DFT results

pristine am-Al2O3 surface, surface Al atom (bonded to 3 O, and to F of the adsorbate; 0.6 Å below the adsorbate-free surface's top heavy atom) beside reacted HF (split into F (on Al) and H (on O)), areal coverage of 0.90 per square nanometer / HSE06 ΔSCF on r2SCAN+rVV10 geometries (remark: its lab check passed, but had no case like this; one small patch, and a learned potential made the glass; its calibration, in a metal, may not carry over; other products may be lower) / core-level Al 2p3/2 binding energy (from the vacuum level of the adsorbate-free surface, calibrated to one measured line): 80.43 eV
pristine NiAl (110) facet, surface Al atom (bonded to 6 Ni and 4 Al, and to O and C of the adsorbate; 0.1 Å above the adsorbate-free surface's top heavy atom) beside reacted Cr(CO)6 (split into C5CrO5 (on Al and Ni) and CO (on Ni)), areal coverage of 1.08 per square nanometer / r2SCAN ΔSCF on r2SCAN+rVV10 geometries (remark: its lab check passed, but had no case like this; its calibration, in a metal, may not carry over; other products may be lower) / core-level Al 2p3/2 binding energy (from the Fermi level, calibrated to one measured line): 73.03 eV